Computed values

Rh6CuAl5 in Cmmm, (010) surface, 6.3 Å film | HSE06 (remark: doubtful: it includes the strain energy of another functional's geometry) | surface energy γ: 2.3 J/m^2
Sc3Ni2Ga(110) in P4/mmm, film thickness 9.0 Å | LDA (remark: doubtful: it includes the strain energy of another functional's geometry) | surface energy γ: 1.5 J/m^2
Mg2CdN2(110) in I4/mmm, film thickness 4.4 Å | HSE06 (remark: doubtful: it includes the strain energy of another functional's geometry) | surface energy γ: 0.6 J/m^2
RbAgH2Br4 in I222, (010) surface, 12.1 Å film | PET-MAD-S 1.6+D3(BJ) (machine-learned potential) | surface energy γ: 0.1 J/m^2
Ca3Sc2HfAs6 in C2/m, (010) surface, 11.8 Å film | optPBE-vdW (remark: doubtful: it includes the strain energy of another functional's geometry) | surface energy γ: 0.9 J/m^2
TaCuZn2(110) in P4mm, film thickness 4.0 Å | mBEEF (remark: doubtful: it includes the strain energy of another functional's geometry) | surface energy γ: 1.6 J/m^2
MgZrN2 in Pnma, (001) surface, 11.1 Å film | LDA (remark: doubtful: it includes the strain energy of another functional's geometry) | surface energy γ: 1.7 J/m^2
BaLa2Zn3(110) in P4/mmm, film thickness 8.0 Å | optB88-vdW (remark: doubtful: it includes the strain energy of another functional's geometry) | surface energy γ: 1.0 J/m^2
rutile molybdenum(IV) oxide(110) in P4_2/mnm, film thickness 13.9 Å | r2SCAN | surface energy γ: 1.5 J/m^2
Ti4Ru5Sn(101) in P4/mmm, film thickness 9.0 Å | MACE-MPA-0 (machine-learned potential) | surface energy γ: 2.5 J/m^2
NiAs-type TiSe in P63/mmc, (11-20) surface, 10.1 Å film | LDA (remark: doubtful: it includes the strain energy of another functional's geometry) | surface energy γ: 1.3 J/m^2
TiNbMo4Ru2 in R-3m, (11-20) surface, 8.8 Å film | PBEsol | surface energy γ: 2.6 J/m^2
HfZr2N(11-20) in R-3m, film thickness 9.6 Å | PET-OMat-S (machine-learned potential) | surface energy γ: 1.8 J/m^2
LaZn4(100) in Cmcm, film thickness 9.4 Å | PBEsol | surface energy γ: 1.2 J/m^2
Fe2CoPt3 in Cmmm, (010) surface, 17.0 Å film | EAM (force field) | surface energy γ: 2.6 J/m^2
IrRh(110) in Pmmn, film thickness 8.8 Å | PET-MAD-S 1.6 (machine-learned potential) | surface energy γ: 2.4 J/m^2
HfTiTa2Ge2(100) in I4mm, film thickness 3.8 Å | PBEsol | surface energy γ: 2.4 J/m^2
Co4Pt2Cu in R-3m, (11-20) surface, 6.5 Å film | PET-OMat-S (machine-learned potential) | surface energy γ: 2.1 J/m^2
YRh3P(100) in I4mm, film thickness 5.9 Å | vdW-DF-C09 (remark: doubtful: it includes the strain energy of another functional's geometry) | surface energy γ: 2.2 J/m^2
CeCoSb2(100) in P4/nmm, film thickness 6.5 Å | PET-OMat-S (machine-learned potential) | surface energy γ: 0.8 J/m^2
MgSbSe2I(100) in C2/m, film thickness 19.8 Å | HSE06 | surface energy γ: 0.1 J/m^2
Ra2SrPo3(10-10) in P-3m1, film thickness 4.4 Å | r2SCAN | surface energy γ: 0.6 J/m^2
Rb2NiH4(100) in I4/mmm, film thickness 11.7 Å | PET-OMat-S (machine-learned potential) | surface energy γ: 0.2 J/m^2
Hf2PdSi2(010) in C2/m, film thickness 7.8 Å | HSE06 (remark: doubtful: it includes the strain energy of another functional's geometry) | surface energy γ: 2.4 J/m^2